Compound; Symmetry; Method; Atomic volume [Å^3/atom]
rhombohedral Al7PAs5Sb; R3m, rhombohedral; PET-OMAD-S (machine-learned potential); 23